First-principles data

When Cu2FeF9 (space group P-3m1) is calculated with r2SCAN+U, the largest local moment is 3.95 μ_B, the magnetic polarization J is 0.00 T and the energy change from FM to the most stable non-FM ordering is -159 meV per magnetic atom.

When HgHf<sub>3</sub> (space group R3m, no. 160) is calculated with DFT-r2SCAN, the elastic shear modulus is 57 GPa and the Young's modulus of elasticity is 145 GPa.

We ran DFT-r2SCAN on InLa<sub>3</sub>B (space group Pm-3m, no. 221) and found that its net magnetization is 0.00 Bohr magnetons per atom.

We ran the RPA on formation and cohesion (on PBEsol's orbitals) on ZnPt<sub>3</sub>Y<sub>2</sub> (space group P6<sub>3</sub>/mmc, no. 194) and found that its RPA formation energy is -1.10 eV/atom.

When oxygen (space group P3<sub>1</sub>21, no. 152) is calculated with r2SCAN+D4, the formation enthalpy is 0.51 eV/atom.

We ran r2SCAN+U+rVV10 on MnCs<sub>2</sub>Cl<sub>4</sub>F<sub>2</sub> (space group I4/mmm, no. 139) and found that its calculated direct band gap is 1.25 eV.

When VCdAgO<sub>4</sub> (space group I-4, no. 82) is calculated with DFT-r2SCAN, the net magnetization is 0.00 Bohr magnetons per atom.

As measured, MgTe (P63mc) has a formation enthalpy of -208 kJ/mol (wurtzite (B4), 298 K). When wurtzite magnesium telluride (space group P6<sub>3</sub>mc, no. 186) is calculated with DFT-r2SCAN, the formation enthalpy is -1.06 eV/atom.

We ran DFT-HSE06 on TiLi<sub>4</sub>S<sub>4</sub> (space group I-42m, no. 121) and found that its calculated band gap is 3.45 eV.

When Ti7Ni2Sb8 (space group Cm) is calculated with DFT-r2SCAN, the ρ is 6.74 g/cc, the atomisation energy per atom is 4.15 eV/atom and the N(E<sub>F</sub>) is 0.537 per eV per atom.

We ran r2SCAN+rVV10 on Fr<sub>3</sub>Sb<sub>2</sub>Cl<sub>9</sub> (space group R3m, no. 160) and found that its net magnetization is 0.00 Bohr magnetons per atom.

When VTl<sub>2</sub>Cl<sub>5</sub> (space group P4/mmm, no. 123) is calculated with r2SCAN+U, the ρ is 4.53 g/cc and the E<sub>hull</sub> (compound itself excluded from the hull) is 1 meV per atom.

We ran PBE0 on Cs<sub>2</sub>P<sub>3</sub> (space group R-3c, no. 167) and found that its DFT-PBE0 energy gap E<sub>g</sub> is 2.32 eV.

We ran DFT-PBE on spinel Ti<sub>2</sub>MgS<sub>4</sub> (space group Fd-3m, no. 227) and found that its net magnetization is 0.26 Bohr magnetons per atom.

We ran DFT-HSE06 on PtK<sub>2</sub>H<sub>4</sub> (space group P4<sub>2</sub>/mnm, no. 136) and found that its calculated direct band gap is 4.45 eV.

When SbOCl (space group P4/nmm) is calculated with r2SCAN+rVV10, the calculated band gap is 2.10 eV.

When GaPtTi (space group P6<sub>3</sub>/mmc, no. 194) is calculated with DFT-r2SCAN, the bulk modulus B<sub>0</sub> is 170 GPa.

When Bi<sub>2</sub>GaCa<sub>3</sub>Ba<sub>3</sub> (space group P-62m, no. 189) is calculated with r2SCAN+rVV10, the volume is 37.2 Å³/atom.

We ran DFT-PBE on Ta<sub>7</sub>ZrSeS (space group P4/nmm, no. 129) and found that its net magnetization is 0.00 Bohr magnetons per atom.

We ran r2SCAN+U on CrFeNaO<sub>4</sub> (space group Pc, no. 7) and found that its largest local moment is 3.89 μ_B, its magnetic polarization J is 0.00 T and its energy change from FM to the most stable non-FM ordering is -19.8 meV per magnetic atom.

We ran r2SCAN+U on Ni<sub>5</sub>SiO<sub>8</sub> (space group P-31m, no. 162) and found that its ρ is 5.08 g/cc and its N(E<sub>F</sub>) is 0.292 per eV per atom.

When Ru<sub>2</sub>HgO<sub>6</sub> (space group P-31m, no. 162) is calculated with DFT-r2SCAN, the net magnetization is 0.00 Bohr magnetons per atom.

When ordered Sr<sub>0.5</sub>Ca<sub>0.5</sub>Ru<sub>2</sub>As<sub>2</sub> (space group Cmmm, no. 65) is calculated with DFT-r2SCAN, the net magnetization is 0.00 Bohr magnetons per atom.

We ran DFT-r2SCAN on K2MgFeH6 (space group Fm-3m) and found that its ρ is 2.53 g/cc, its E<sub>hull</sub> (compound itself excluded from the hull) is 123 meV per atom and its atomisation energy per atom is 2.36 eV/atom.